First-principles data

| Crystal | Symmetry | Case | Method | Remark | Result |
|---|---|---|---|---|---|
| (10-11)-oriented hexagonal plutonium(III) oxide surface | - | film thickness 8.5 Å | r²SCAN | doubtful | density of states within about 0.2 eV of the Fermi level 0.814 states/eV per atom; spin polarisation near the Fermi level 99.99 % |
| (110)-oriented MgY$_{3}$Pd$_{2}$CuAl$_{2}$ surface | Amm2, orthorhombic | film thickness 7.5 Å | r²SCAN | - | density of states within about 0.2 eV of the Fermi level 0.631 states/eV per atom |
| YbPb$_{3}$ | - | thin film exposing the (111) face, ~8 Å thick, outermost Pb replaced by Sn | DFT-LDA | - | density of states within about 0.2 eV of the Fermi level 0.574 states/eV per atom |
| (110)-oriented WPd$_{3}$Cu$_{2}$ surface | P4/mmm, tetragonal | film thickness 7.8 Å | r²SCAN | doubtful | density of states within about 0.2 eV of the Fermi level 0.681 states/eV per atom |
| (110)-oriented Gd$_{2}$AgZn surface | P4/mmm, tetragonal | film thickness 5.1 Å | BEEF-vdW | - | density of states within about 0.2 eV of the Fermi level 2.191 states/eV per atom; spin polarisation near the Fermi level -27.73 %; largest spin moment on one atom 6.830 μB |
| VB2 | - | (10-11) film, about 8 Å thick, with Ta for the outermost V | r²SCAN | - | density of states within about 0.2 eV of the Fermi level 0.280 states/eV per atom |
| (100)-oriented SrAg$_{2}$Al$_{2}$ surface | I4/mmm, tetragonal | film thickness 4.3 Å | rev-vdW-DF2 | doubtful | density of states within about 0.2 eV of the Fermi level 0.726 states/eV per atom |
| nickel diselenide | P-3m1, trigonal | 2D sheet, 5-layer slab | r²SCAN | - | density of states within about 0.2 eV of the Fermi level 0.423 states/eV per atom |
| CsCl-type LaTl | - | - | r2SCAN+SOC | - | density of states within about 0.2 eV of the Fermi level 0.780 states/eV per atom; mean Fermi velocity 3.009 10⁵ m/s |
| CaCu$_{2}$In | Pmma, orthorhombic | - | MGGAC | - | density of states within about 0.2 eV of the Fermi level 0.394 states/eV per atom |
| lithium ytterbium oxide | - | thin film exposing the (001) face, ~7 Å thick, outermost Yb replaced by Fe | rMS-RPBEl | 4f moments left out | density of states within about 0.2 eV of the Fermi level 0.074 states/eV per atom; spin polarisation near the Fermi level -45.86 %; largest spin moment on one atom 4.032 μB |
| SrCaAg | C2/m | (110) surface, 4.0 Å film | DFT-LDA | - | density of states within about 0.2 eV of the Fermi level 0.750 states/eV per atom |
| (100)-oriented Hf$_{2}$Rh$_{2}$In surface | P4/mbm, tetragonal | film thickness 3.8 Å | GGA-PBEsol | doubtful | density of states within about 0.2 eV of the Fermi level 0.926 states/eV per atom |
| (110)-oriented MgYAu$_{2}$ surface | P4/mmm, tetragonal | film thickness 7.2 Å | HSE12s | - | density of states within about 0.2 eV of the Fermi level 0.455 states/eV per atom |
| V$_{9}$Ir | C2/m, monoclinic | - | vdW-DF2 | - | density of states within about 0.2 eV of the Fermi level 1.154 states/eV per atom |
| (110)-oriented FeW$_{3}$ surface | Fm-3m, cubic | film thickness 6.5 Å | GGA-PBEsol | - | density of states within about 0.2 eV of the Fermi level 0.985 states/eV per atom; spin polarisation near the Fermi level 0.06 %; largest spin moment on one atom 2.092 μB |